Na3OCl in Pm-3m
functional: HSE06@PBE
theoretical band gap: 3.7 eV

InPdY2Ge4 in P4/mmm
functional: LAK
theoretical band gap: 0.0 eV